Within LDA, polar orthorhombic (Pca21) Hf₀.₅Zr₀.₅O₂ with Y on 6.25% of the cation sites and compensating vacancies on 1.56% of the O sites (no applied stress, random alloy modelled by one Hf₁₅Zr₁₅Y₂O₆₃ SQS, single-domain, axis convention: 1 the longest axis, 3 parallel to P on the fluorite-referenced branch) (remark: not checked against measurements) is found to have an elastic stiffness constant C11 of 395 GPa, an elastic stiffness constant C22 of 390 GPa, an elastic stiffness constant C33 of 379 GPa, an elastic stiffness constant C23 of 134 GPa, an elastic stiffness constant C13 of 133 GPa and an elastic stiffness constant C12 of 166 GPa.
Within r²SCAN+rVV10, the reaction Ru(EtCp)2 → C14H17Ru* + H* (by C-H scission; Ru(EtCp)2 = bis(ethylcyclopentadienyl)ruthenium) at a full inhibitor layer of acetic acid (bound by AcOH → C2H3O2* + ½ H2; 6.7 per nm²), less one molecule per cell, on bare Cu(111) (1.48 nm² cell) (remark: not checked against measurements; an unconfirmed saddle; the inhibitors move aside, over an unknown barrier) is found to have an ETS − E(separated reactants) of 1.02 eV, a transition-state energy relative to the adsorbed state of 1.76 eV and a ΔETS = ETS(with inhibitor) − ETS(without inhibitor), best site on each surface of 1.06 eV.
Within RPBE//r²SCAN+rVV10, the reaction NH2* → NH* + H* (decomposition of an adsorbed fragment; the group's H moves to a surface Si atom that is two bonds from its site) at two neighbouring atoms of a step's edge (Si-NH2 and bare Si) on otherwise H-passivated 4H-SiC(0001̄) surface with bilayer-high steps (2.62 nm² simulation cell) (remark: r2SCAN+rVV10 missed its lab check on barriers) is found to have an activation energy of 1.65 eV and an Ea,rev of 0.68 eV.
The removal of one surface atom as AlI3(g) on clean Al(111) surface after uptake of 3.6 I atoms/nm² (in-plane supercell area: 0.83 nm2) was studied in RPBE//r²SCAN+rVV10 (remark: not checked against measurements; an upper bound), where its removal energy of the most easily removed site found, with surface species providing any ligands equals 0.84 eV.
An In atom (bonded to 6 O; 2.56 Å from the defect) at an O vacancy (charge +2; the missing O was bonded to 4 In and 1 Ga; nearest metals Ga at 2.2 Å, In at 2.2 Å, In at 2.4 Å, In at 2.5 Å and In at 2.6 Å) in amorphous InGaO_x (In/Ga = 3/1) was studied in r2SCAN (remark: not checked against measurements; a learned potential made the glass; includes a lasting rearrangement of the glass; without the cell's charged background, about 0.2 eV higher per unit of positive charge; with the core hole its sign may differ), where its ΔEB(In 1s, initial state) with respect to the pristine-film In average equals 0.28 eV and its change in the atom's initial-state In 1s binding energy on introducing the defect equals 0.44 eV.
An F atom (in ClF2; bonded to Cl, and to In of the surface) of reacted ClF3 (split into ClF2 (on In and O) and F (on Zn)) on bare amorphous InGaZnO4 (coverage 0.86 per nm²) was studied in r²SCAN+rVV10 (remark: one small patch, and a learned potential made the glass; other products may be lower), where its d_F-Cl equals 1.96 Å, its F–In bond length to the surface equals 2.16 Å and its vertical position with respect to the top non-H surface atom prior to adsorption equals 0.5 Å.
BH₂* dissociation to BH* + H* at the (321) surface of molybdenum was studied in RPBE//rev-vdW-DF2 (remark: not checked against measurements), where its surface reaction energy ΔE, each adsorbate in its own cell equals -0.14 eV.
Within rev-vdW-DF2 on r²SCAN+rVV10 geometries, one He atom in low-density amorphous form of SiO₂ (at the bottleneck in one periodic cell, closest contact 2.85 Å between He of the gas and O of the glass, opening centred 2.83 Å from the nearest atom of the undisturbed structure) (remark: not checked against measurements; the glass is a bond-switching model; what the saddle joins is unconfirmed) is found to have an overall permeation barrier along the optimal minimum-energy path (MEP) through the glass, referenced to the isolated gas species of -0.03 eV and an Ea for diffusion (highest transition state on the easiest route through the glass vs. the most stable site) of 0.02 eV.
gaseous Mo(C4H6) (name: (butadiene)molybdenum) was studied in binary-encounter-Bethe (BEB) theory on Hartree-Fock orbitals with an ωB97M-V threshold (remark: not checked against measurements; Hartree-Fock's electronic state may differ from DFT's; a ground state's spin is unsure), where its k_ion (Maxwellian electrons, kBT = 2 eV) equals 1.8e-15 m³/s, its k_ion (Maxwellian electrons, kBT = 3 eV) equals 8.7e-15 m³/s, its k_ion (Maxwellian electrons, kBT = 5 eV) equals 3.8e-14 m³/s and its k_ion (Maxwellian electrons, kBT = 10 eV) equals 1.5e-13 m³/s.
Within B2GP-PLYP-D3(BJ)//ωB97X-D3(BJ), the removal of one hydrogen atom from an isolated NHBr molecule to leave NBr (remark: not checked against measurements) is found to have a bond cleavage energy at 0 K of 3.34 eV.
Within r2SCAN, a nitrogen interstitial defect (Nᵢ) in monoclinic HfO₂ (net charge -1, at the O lattice position having 3 Hf atoms 2.04 to 2.14 Å away) (remark: such values missed their lab check, which had only other elements; the frozen core may make Hf's shifts 10 to 20% too large) is found to have an initial-state ΔBE(Hf 4f) w.r.t. perfect crystal (one atom at r = 2.1 Å from defect center, 3rd highest value of 3 site types at this r) of -0.41 eV, a Hf 4f BE shift vs. defect-free bulk in the initial-state approximation (single atom 2.1 Å from the defect centre, 2nd highest in value of 3 environments at this distance) of -0.30 eV, an initial-state Hf 4f core-level binding-energy shift relative to the perfect crystal (single atom 2.1 Å from the defect center, highest value among 3 inequivalent sites at that distance) of -0.18 eV and an initial-state Hf 4f core-level binding energy shift relative to the pristine crystal for an atom 3.1 Å from the defect center of -0.12 eV.
The reaction SiF4(g) → SiF3* + F* (dissociative adsorption; the two halves go to the two atoms of one dimer) at whichever two nearby dimer atoms give the lowest path (bare Si and bare Si) on bare Si(001)-2×1 surface (2.36 nm² simulation cell) was studied in transition-state theory on rev-vdW-DF2//r²SCAN+rVV10 (remark: r2SCAN+rVV10 missed its lab check on barriers), where its log10(rate/s⁻¹) per free site from the gas at 1 Torr, 400 °C equals 0.6, its log10(rate/s⁻¹) per free site from the gas at 1 Torr, 600 °C equals 1.0, its log10(rate/s⁻¹) per free site from the gas at 1 Torr, 800 °C equals 1.3, its log10(rate/s⁻¹) per free site from the gas at 1 Torr, 1000 °C equals 1.6, its log₁₀ of the first-order rate constant for reaction from the adsorbed state, in s⁻¹, at 400 °C equals 8.6 and its log₁₀ of the first-order rate constant for reaction from the adsorbed state, in s⁻¹, at 600 °C equals 9.2.
Al-terminated Os2Al3-type Ru2Al3(101) with a flat, clean surface (cut with its top layer 0.58 Å above the next (Al) layer, termination variant 1, primitive surface cell) was studied in LAK + Boltzmann transport (remark: the same calculation in r2SCAN missed its lab check on pure metals), where its surface diffuseness 1 − p (0 = fully specular) equals 1.031, its ⟨Δρ·d⟩ per surface, average over current directions, thick film equals 46.70 μΩ cm nm, its excess resistivity × film thickness per surface, thick-film limit, for current flow along [010] equals 5.53 μΩ cm nm, its excess resistivity × film thickness per surface, thick-film limit, for current flow along [101̄] equals 88.01 μΩ cm nm, its surface diffuseness 1 − p of the unrelaxed structure (0 = fully specular) equals 1.047 and its Δρ·d per surface, thick-film limit, p = 0 equals 45.31 μΩ cm nm.
a single Ti-for-Nb substitution 4.1 Å under the terminating Si plane of NbSi₂(101̄2) was studied in rev-vdW-DF2, where its signed vertical distance of Ti above the clean slab's top atoms equals -4.15 Å, its distance of Ti from the ideal lattice position equals 0.01 Å, its distance from the titanium atom to its nearest silicon neighbor equals 2.59 Å, its Ti Bader charge equals 1.13 e and its max. host atom displacement equals 0.05 Å.
the reaction C2H5* → C2H4* + H* on Si-terminated NiSi2(111) was studied in optB88-vdW//rev-vdW-DF2 (remark: the same calculation in rev-vdW-DF2 missed its lab check), where its energy barrier for the surface reaction from the adsorbed initial state equals 1.75 eV.
Within a collision-limit estimate on PBE0-D3(BJ), the gas-phase reaction ReCp(CO)2(NMe3) → ReCp(CO)2 + NMe3 (remark: not checked against measurements) is found to have an upper bound on log10(k∞/s⁻¹) at 200 °C of 0.6, an upper bound on log10(k∞/s⁻¹) at 300 °C of 3.9 and an upper bound on log10(k∞/s⁻¹) at 400 °C of 6.2.